First-principles data

Formula & Symmetry & Case & Functional & Remark & Result \\
\hline
Ag$_3$Sb$_2$ & Ibam, #72 & - & hybrid DFT (HSE06) & - & volume 22.2 A^3/atom \\
Hf$_2$ZrVMn$_2$Si$_4$ & Cm, #8 & +2.4% uniaxial strain along [010] & MGGAC & doubtful: the average over energy may be far from the value at the Fermi level itself, and can even change the other way & electronic DOS in a window of about ±0.2 eV centered on the Fermi energy 0.610 states/eV per atom \\
Li$_{14}$Mn$_2$O$_9$ & P$\bar{3}$, #147 & +3% biaxial strain in the (0001) plane & HISS & - & volume 9.6 A^3/atom \\
YPd$_2$Zn$_3$ & P6/mmm, #191 & - & DFT (PBEsol) & - & electronic DOS in a window of about ±0.2 eV centered on the Fermi energy 0.548 states/eV per atom; Hill-averaged shear modulus G$_H$ 48.05 GPa; Hill Young's modulus E$_H$ 127.3 GPa; elastic constant C$_{11}$ 174.6 GPa; elastic constant C$_{12}$ 80.18 GPa; elastic constant C$_{13}$ 94.14 GPa \\
MgBeMn$_2$Te$_4$ & R3m, #160 & - & hybrid DFT (HSE06) & not the ground state & calculated band gap 1.77 eV \\
HfZrSnO6 & P3m1 & - & DFT (r2SCAN) & - & unit cell dimension a 3.554 Å; cell parameter along the c axis 8.937 Å; calculated density 8.229 g cm⁻³; mean nearest-neighbour distance 2.185 Å \\
Mg$_4$Sn$_3$GeAs$_8$ & P1, #1 & +1% uniaxial strain along [001] & DFT (PBEsol) & - & hole effective mass m$_h$* harmonically averaged over directions 0.165 mₑ; strain energy 0.419 meV/atom; axial stress under uniaxial loading (tensile positive) 0.548 GPa \\
La$_4$TiTeSe$_2$ & I4/mmm, #139 & - & SevenNet-0 (machine-learned potential) & - & Hill-averaged shear modulus G$_H$ 13.32 GPa; Hill Young's modulus E$_H$ 36.53 GPa; elastic constant C$_{11}$ 103.8 GPa; elastic constant C$_{12}$ 21.43 GPa; elastic constant C$_{13}$ 19.06 GPa; elastic constant C$_{33}$ 99.43 GPa \\
Cs2MnCl4 & I4/mmm & - & hybrid DFT (HSE06) & not the ground state & Debye temperature Θ$_D$ from the average sound velocity 165.6 K \\
La$_2$S$_2$Te & I4/mmm, #139 & - & DFT (r2SCAN) & - & optical absorption threshold at 10 per micron 2.433 eV; reflectivity R(λ = 589 nm) 28.93 %; real refractive index (589 nm) 3.307; extinction coefficient κ (λ = 589 nm) 0.250; real refractive index (193 nm) 1.778; extinction coefficient κ (λ = 193 nm) 1.638 \\
LuPt$_2$Ni & P4/mmm, #123 & - & PET-OMat-S (machine-learned potential) & without LO-TO splitting & top zone-centre optical mode 178 cm^-1 \\
VRuCoGa & P4mm & - & AM05 & doubtful: it includes the strain energy of another functional's geometry & E$_{form}$ -0.33 eV/atom \\
ScSiGe & Cmcm, #63 & - & RPA@r²SCAN & - & E$_{form}$ -0.37 eV/atom \\
CaIrAl$_4$Si$_2$ & P4/mmm, #123 & +1.2% shear strain between [100] and [001] & HSE12 & - & calculated band gap 0.00 eV \\
Rb$_2$NbBr$_2$I$_4$ & C2/m, #12 & - & DFT (r2SCAN) & - & volume 39.3 A^3/atom \\
AuSe$_2$Br$_6$ & P$\bar{1}$, #2 & at 4 GPa & r²SCAN+D3(BJ) & doubtful & maximum first-shell Br–neighbour separation r$_{max}$ 2.570 Å \\